First-principles data

| Formula | Space group | Case | Method | Result | measured |
|---|---|---|---|---|---|
| WMoS3Se | - | sheet | DFT (PBE) | a 3.221 angstrom; cell parameter along the b axis 5.571 angstrom; mean nearest-neighbour distance 2.433 angstrom; vertical distance between the top and bottom atoms 3.291 angstrom | - |
| IrNiPt<sub>2</sub>Si<sub>4</sub> | Pm | +3% uniaxial strain along [001] | DFT (PBE) | a 5.437 angstrom; cell parameter along the b axis 3.465 angstrom; c-axis length 6.180 angstrom; density 10.75 g/cc; mean nearest-neighbour distance 2.405 angstrom; distance from nickel to the closest atom in its first coordination shell 2.383 angstrom | - |
| AlGaMgO<sub>4</sub> | Imma | - | DFT (PBEsol) | a 5.780 angstrom; cell parameter along the b axis 5.858 angstrom; c-axis length 8.255 angstrom; density 4.396 g/cc; mean nearest-neighbour distance 1.941 angstrom | - |
| HfSSe | P-3m1 | - | rev-vdW-DF2 | a 3.673 angstrom; c-axis length 12.00 angstrom; density 6.858 g/cc; mean nearest-neighbour distance 2.586 angstrom | a = 3.694 Å (CdI2 type) |
| Pb<sub>2</sub>SSe | P4/nmm | - | DFT (r2SCAN) | a 4.297 angstrom; c-axis length 12.17 angstrom; density 7.762 g/cc; mean nearest-neighbour distance 2.991 angstrom | - |
| CaMgN<sub>4</sub>Ta<sub>2</sub> | I-4m2 | -0.75% biaxial strain in the (001) plane | DFT (PBE) | a 4.409 angstrom; c-axis length 9.103 angstrom; density 9.054 g/cc; mean nearest-neighbour distance 2.199 angstrom; distance from magnesium to the closest atom in its first coordination shell 2.206 angstrom; distance from Mg to its farthest first-shell neighbor 2.320 angstrom | - |
| PtPdSi2 | Pmn21 | - | DFT (PBE) | a 3.560 angstrom; cell parameter along the b axis 5.634 angstrom; c-axis length 6.066 angstrom; density 9.761 g/cc; mean nearest-neighbour distance 2.447 angstrom; distance from silicon to the closest atom in its first coordination shell 2.437 angstrom | - |
| PtSnTe<sub>4</sub> | - | 2D slab | DFT (PBEsol) | a 4.001 angstrom; cell parameter along the b axis 6.973 angstrom; mean nearest-neighbour distance 2.723 angstrom; vertical distance between the top and bottom atoms 3.295 angstrom; distance from platinum to the closest atom in its first coordination shell 2.684 angstrom; distance from Pt to its farthest first-shell neighbor 2.688 angstrom | - |